Simulation summary

| Formula | Space group | Method | Result |
|---|---|---|---|
| MgBeSi2As4 | I-4 | r2SCAN, quasi-harmonic to first order | αV/3 at room temperature (r2SCAN) 5.6 ×10⁻⁶ K⁻¹; r²SCAN mean coefficient of linear thermal expansion (CLTE) between 300 and 1000 K 6.7 ×10⁻⁶ K⁻¹; Grüneisen γ (300 K, r²SCAN) 0.72; isochoric temperature derivative of pressure at room temperature from r2SCAN 1.21 MPa/K; r2SCAN a-axis CTE at room temperature 6.5 ×10⁻⁶ K⁻¹; r2SCAN b-axis CTE at room temperature 6.5 ×10⁻⁶ K⁻¹ |
| CrB-type YGe | Cmcm | r2SCAN, quasi-harmonic to first order | αV/3 at room temperature (r2SCAN) 11.8 ×10⁻⁶ K⁻¹; Grüneisen γ (300 K, r²SCAN) 1.66; isochoric temperature derivative of pressure at room temperature from r2SCAN 2.92 MPa/K; r2SCAN a-axis CTE at room temperature 3.2 ×10⁻⁶ K⁻¹; r2SCAN b-axis CTE at room temperature 13.2 ×10⁻⁶ K⁻¹; r²SCAN linear thermal expansion coefficient αc at room temperature 18.9 ×10⁻⁶ K⁻¹ |